First-principles data

Within HSE06+rVV10 on r2SCAN+rVV10 geometries, one Pd atom on free-standing graphene with a six-atom hole (one ring) whose 6 rim atoms each carry one H (remark: not checked against measurements) is found to have an out-of-plane migration barrier through the layer from the landing site of 0.89 eV. Li adatom on free-standing 1H-phase MoS2 monolayer under 2% biaxial tension with a top-face and a bottom-face S vacancy placed as close as possible was studied in rev-vdW-DF2 on r2SCAN+rVV10 geometries (remark: not checked against measurements; the path crosses beside the opening), where its out-of-plane migration barrier through the layer from the landing site equals 4.05 eV. single Cr atom on free-standing monolayer 1H-WSe2 with a V_WSe3 vacancy complex (one W and three neighbouring Se, cut from the upper face) was studied in HSE06+rVV10 on r2SCAN+rVV10 geometries (remark: not checked against measurements; leaving the opening costs more), where its penetration barrier from above, relative to the landing site equals 0.10 eV and its E_b(bottom→top) through the sheet, referenced to the landing site equals 0.00 eV. Within RPBE on r2SCAN+rVV10 geometries, one W atom on a free-standing 1H-MoSe2 sheet missing one complete MoSe_6 trigonal prism (remark: not checked against measurements; the empty opening is metastable; leaving the opening costs more) is found to have an out-of-plane migration barrier through the layer from the landing site of 1.00 eV and a penetration barrier through the sheet from the most stable site of 0.97 eV. Within RPBE on r2SCAN+rVV10 geometries, one Pt atom on free-standing monolayer 1T-SnS2 with two S vacancies, one in each face and as close as they can be (remark: not checked against measurements) is found to have an out-of-plane migration barrier through the layer from the landing site of 1.37 eV. single Li atom on free-standing graphene with a six-atom vacancy (one ring removed) whose 6 edge atoms are each terminated by one H was studied in r2SCAN+rVV10 (remark: not checked against measurements), where its out-of-plane migration barrier through the layer from the landing site equals 1.21 eV. single Mo atom on Se-deficient freestanding monolayer 1H-MoSe2, one Se atom removed from the top surface was studied in r2SCAN+rVV10 (remark: not checked against measurements; the top is a crossing of two electronic states; from below, a trap on the path costs more to leave; assumes that the spin changes freely), where its penetration barrier from above, relative to the landing site equals 2.93 eV and its E_b(bottom→top) through the sheet, referenced to the landing site equals 0.47 eV. one Ti atom on free-standing monolayer 1H-MoS2 with two S vacancies, one in each face and as close as they can be, at 2% biaxial tension was studied in HSE06+rVV10 on r2SCAN+rVV10 geometries (remark: not checked against measurements), where its out-of-plane migration barrier through the layer from the landing site equals 2.70 eV. Bi on free-standing graphene with an O_4 divacancy (O substituting rim carbons) was studied in rev-vdW-DF2 on r2SCAN+rVV10 geometries (remark: not checked against measurements; assumes that the spin changes freely), where its out-of-plane migration barrier through the layer from the landing site equals 1.97 eV. single Al atom on Se-deficient freestanding monolayer 1H-MoSe2, one Se atom removed from the top surface was studied in rev-vdW-DF2 on r2SCAN+rVV10 geometries (remark: not checked against measurements; assumes that the spin changes freely), where its penetration barrier from above, relative to the landing site equals 2.88 eV and its E_b(bottom→top) through the sheet, referenced to the landing site equals 2.05 eV. one Co atom on a substrate-free 1T-HfS2 single layer with an isolated S vacancy in the upper atomic plane of S was studied in HSE06+rVV10 on r2SCAN+rVV10 geometries (remark: not checked against measurements), where its penetration barrier from above, relative to the landing site equals 1.81 eV and its E_b(bottom→top) through the sheet, referenced to the landing site equals 1.72 eV. single Cr atom on freestanding pristine monolayer GaS was studied in rev-vdW-DF2 on r2SCAN+rVV10 geometries (remark: not checked against measurements), where its out-of-plane migration barrier through the layer from the landing site equals 0.92 eV and its penetration barrier through the sheet from the most stable site equals 1.13 eV.